Cs2RbSn3Br9 (P-3m1)
functional: rSCAN
remark: doubtful: it includes the strain energy of another functional's geometry
E_mix (ref. CsSnBr3 and RbSnBr3, both Pm-3m): -0.041 meV/atom